compound; symmetry; case; functional; remark; result
AlTi; P4/mmm, tetragonal; suspended (111)-oriented film, 3.01 nm in thickness,, 13 atomic layers thick, indices refer to the four-atom unit cell; DFT (r2SCAN); "magnetic here, unlike the bulk, perhaps spuriously; functionals differ widely on its moments"; Fermi-level DOS per atom 0.692 states/(eV atom)
non-crystalline In–Ga–Zn oxide with [In]:[Ga]:[Zn] = 2:1:2; -; "O atom (neighbours In at 2.09 Å (which has 4 O), In at 2.12 Å (5 O), Zn at 2.17 Å (4 O), In at 2.18 Å (5 O); 2.32 Å from the defect) at an O vacancy (charge +2; the missing O was bonded to 2 In, 1 Ga and 1 Zn; nearest metals Ga at 2.1 Å, Zn at 2.4 Å, In at 2.4 Å, In at 2.7 Å and Ga at 3.0 Å)"; LAK with a full core hole on r2SCAN geometries; "such values missed their lab check; a learned potential made the glass; includes a lasting rearrangement of the glass"; "O K-edge absorption onset shift relative to the same atom without the defect 0.29 eV; O K-edge XAS centroid shift vs. the same atom in the defect-free structure -0.30 eV"
beta-N4Si3; P63/m, hexagonal; Nb substitutional on Si, charge 0, spin 1/2, about Cs symmetry, nucleus: Si with 4 N at 1.70 to 1.73 Å, 3.2 Å from the atom with the most spin; r2SCAN on HSE06 geometries; the isotropic part lacks core polarization; "²⁹Si isotropic hyperfine coupling constant -30.8 MHz; anisotropic part b of the silicon-29 hyperfine interaction (where A∥ = a + 2b) -2.04 MHz"
monoclinic O2Zr; P21/c, monoclinic; C substitutional on O neighboring a F substitutional on O, charge 0, spin 1/2, on the O site with 4 Zr at a mean 2.21 Å and the O site with 3 Zr at a mean 2.09 Å, about C1 symmetry, nucleus: Zr with 5 O at 2.03 to 2.30 Å, 1 C at 2.20 Å and 1 F at 2.35 Å, 2.2 Å from the atom with the most spin; PBEsol on HSE06 geometries; "this charge is never the stable one; the isotropic part lacks core polarization"; b(⁹¹Zr) (axial hf coupling, A∥ = a + 2b) -6.22 MHz